r2SCAN+D3(BJ)-ATM predicts that a neutral missing carbon atom (site 2 of 2) in Ti5NbC2N4 in P3m1 (48-atom cell, chemical potentials of the pure elements) has a formation energy of 1.4 eV.

HSE predicts that a neutral missing calcium atom in Ca6Mg2N in Fm-3m (36-atom cell, chemical potentials of the pure elements) (remark: doubtful: it includes the strain energy of another functional's geometry) has a formation energy of 1.3 eV.

r²SCAN predicts that a neutral missing arsenic atom (next to 4 Al) in ordered In0.25Al0.75P0.5As0.5 in Amm2 (32-atom cell, chemical potentials of the pure elements) has a formation energy of 4.7 eV.

r²SCAN gives a neutral missing silver atom in AgBGeO4 in I-4 (28-atom cell, chemical potentials of the pure elements) a formation energy of 1.0 eV.

GGA-PBEsol predicts that a neutral Ni-on-P antisite in CeNi2P2 in I4/mmm (25-atom cell, from the pure elements) has a formation energy of 1.5 eV.

r2SCAN+SOC predicts that a neutral missing palladium atom (site 1 of 3) in Sr2Pd4SnSb3 in P-4m2 (30-atom cell, chemical potentials of the pure elements) (remark: doubtful: it includes the strain energy of another functional's geometry) has a formation energy of 1.1 eV.

PET-OMAD-S (machine-learned potential) predicts that a neutral missing carbon atom (site 2 of 2) in Hf8C3N2 in C2/m (26-atom cell, chemical potentials of the pure elements) has a formation energy of 2.7 eV.

MACE-MPA-0 (machine-learned potential) gives a neutral tellurium-on-iodine antisite defect in AgIn2Te3I in P1 (28-atom cell, chemical potentials of the pure elements) a formation energy of 1.0 eV.

r2SCAN+SOC predicts that a neutral Ca-on-Pt antisite (5-fold site) in Ca2Pt3CuAl4 in P-4m2 (30-atom cell, from the pure elements) (remark: doubtful: it includes the strain energy of another functional's geometry) has a formation energy of 4.3 eV.

HSE predicts that a neutral As-on-P antisite in InAl3PAs3 in Pmm2 (32-atom cell, from the pure elements) has a formation energy of 0.1 eV.

SCAN+rVV10 predicts that a neutral missing rhodium atom (site 2 of 2) in Rh2PtAl in I-4m2 (32-atom cell, chemical potentials of the pure elements) has a formation energy of 0.7 eV.

SCAN+rVV10 predicts that a neutral sulfur self-interstitial in Hf2ZrS4Se2 in P3m1 (36-atom cell, chemical potentials of the pure elements) (remark: doubtful: it includes the strain energy of another functional's geometry) has a formation energy of 1.2 eV.

r²SCAN predicts that a neutral missing nitrogen atom (site 2 of 3) in Hf2Mo4CN5 in C2 (36-atom cell, chemical potentials of the pure elements) has a formation energy of 2.9 eV.

r²SCAN predicts that a neutral Ag vacancy (next to 12 Ag) in Ag4Cu3 in R-3m (28-atom cell, Cu-rich) has a formation energy of 0.7 eV.

PET-OMAD-S (machine-learned potential) predicts that a neutral iridium self-interstitial in BaIrGa2 in P63/mmc (32-atom cell, chemical potentials of the pure elements) has a formation energy of 1.6 eV.

PET-MAD-S 1.6 (machine-learned potential) gives a neutral missing phosphorus atom (site 4 of 5) in ordered Ta0.25Nb0.75P in P1 (32-atom cell, chemical potentials of the pure elements) a formation energy of 3.9 eV.